Al4Cu3CoTa4 in Amm2, at 20 GPa; r2SCAN; d_max from Co to its first coordination shell: 2.816 angstrom; volume strain ε_V: -8.432 %
HfGa2CdO6 in P-6m2; HSE06; calculated band gap E_g: 0.00 eV
BeCd2Mg3Se6 in P3m1; PET-OMat-S (machine-learned potential); C44: 14.67 GPa; Poisson's ratio (Voigt–Reuss–Hill average): 0.355; longitudinal sound velocity v_l (polycrystalline): 4.036 km s⁻¹; S-wave velocity of the polycrystalline material: 1.914 km s⁻¹; Debye temperature from elastic constants: 215.4 K
AlMoO2 in R-3m, at 12 GPa; PET-OMAD-S (machine-learned potential); atomic volume: 10.3 Å³ per atom